DFT results

At the PBE level, a (11-20) slab of InGaN2 [No. 166] (9.5 Å film) shows a γ_surf of 1.16 J/m². At the PBEsol level, ZnMgSiO4 [No. 74] shows a CBM effective mass of 0.34 m₀. According to PBEsol, a neutral As vacancy in SrCo2As2 [I4/mmm] (25-atom cell, from the pure elements) has a formation energy E_f of 3.09 eV. At the LDA level, Re3Se4Cl [No. 2] (remark: doubtful: it includes the strain energy of another functional's geometry) shows a formation energy of -0.46 eV/atom. According to PBEsol, a neutral vacant Fe site (Va(Fe)) (next to 8 Fe) in RuFe7 [No. 229] (32-atom cell) has an average outward displacement of the defect's nearest neighbors of -0.063 Å and a largest displacement magnitude among host-lattice atoms of 0.063 Å. At the PET-OMat-S (machine-learned potential) level, neutral Sn on the Ge site (Sn(Ge)) (site 2 of 5) in Ge5SnN8 [No. 6] (28-atom cell, from the pure elements) shows a formation energy E_f of 1.42 eV. At the PBEsol level, Ga replacing Ge (Ga(Ge)) (4-fold site) in RhLaGe3 [No. 107] (1 in 15) shows a substitution energy of -0.01 eV. According to PBEsol, a (101) slab of Co2CaAs2 [No. 139] (7.4 Å film) has an average nearest-neighbour interatomic distance of 2.372 Å, a film thickness t from the outermost nuclear positions of 6.479 Å and a minimum nearest-neighbour distance of 2.203 Å. At the PET-OMat-S+D3(BJ) (machine-learned potential) level, AlIn4As2Sb3 [No. 160] shows a B_0 of 48 GPa. At the PBEsol+D3 level, a neutral vacant Al site (Va(Al)) (site 1 of 3) in Al3Na7O8 [No. 2] (36-atom cell) shows a net magnetic moment of the simulation cell (spin only) of 3 μB and a highest spin moment of any atom of 0.879 μB. According to r2SCAN, the (001) surface of AgCu2Sn [Cmcm] (8.8 Å film) has a γ_surf of 0.84 J/m². At the r2SCAN level, a neutral interstitial C atom (C(i)) in hR3-CaSi2 (under -1.2% of biaxial strain in the (0001) plane, 48-atom cell) shows a DOS near E_F (about ±0.4 eV) of 0.152 states/eV per atom.